DFT results

* La2NiGaO6 [P21/c], start: HSE06: DFT (HSE06) Eg (HSE06 starting point for G₀W₀) 1.30 eV
* NbWO5 [C2/c], start: HSE06: DFT (HSE06) Eg (HSE06 starting point for G₀W₀) 1.05 eV